Calculations on Li2NiSi3 (P63/mmc, hexagonal) with DFT-r2SCAN yield a field gradient Vzz (Li) of 0.08 ×10²¹ V/m², a field gradient's asymmetry (Li) of 0.00, a quadrupole coupling size (Li) of 0.075 MHz, a highest NQR line (Li) of 0.038 MHz, a field gradient Vzz (Ni) of 2.27 ×10²¹ V/m² and a field gradient's asymmetry (Ni) of 0.00.
Calculations on Ca8Zn3CoSi8O28 (P-4, tetragonal) with r²SCAN+U yield a volume of 13 Å³/atom.
Calculations on TbPaSe4 (C2/m, monoclinic) with r²SCAN+rVV10 (remark: 4f levels left out) yield an energy above hull of 30 meV/atom and a density of 6.47 g/cm³.
Calculations on Y8PtAs3Te4 (R-3m) with r²SCAN+rVV10 yield a net spin moment (with spin-orbit coupling) of 1.05 μB per formula unit.